First-principles data

## ZrTaB₄ (space group P6/mmm)
DFT-r2SCAN results
E_f: -0.9 eV atom⁻¹

## YGa₃ (space group Pm3̄m)
DFT-r2SCAN results
E_f: -0.5 eV atom⁻¹

## Y₂IrTaO₇ (space group Imma)
DFT-r2SCAN results
E_f: -2.9 eV atom⁻¹

## Pt₃Ge₂ (space group Cmcm)
DFT-r2SCAN results
E_f: -0.4 eV atom⁻¹

## Bi₂Cd₂O₇ (space group Fd3̄m)
DFT-HSE06 results
E_f: -0.8 eV atom⁻¹

## Ta3WC3 (space group R3m)
DFT-r2SCAN results
E_f: -0.6 eV atom⁻¹

## Ti₃MoN (space group Pm3̄m)
DFT-r2SCAN results
E_f: -0.8 eV atom⁻¹

## WTe₃O₁₂ (space group R3̄c)
r2SCAN+rVV10 results
E_f: -1.3 eV atom⁻¹